DFT results

Task: estimate the HSE12 result for the (110) surface of Sc4Rh5In (space group P4/mmm) (9.1 Å film).
Answer: calculated band gap 0.00 eV

Q: What does HSE give for the (110) surface of Ru2RhNi2Al5 (space group P4mm, #99) (8.4 Å thick film)?
A: The calculated band gap is 0.00 eV.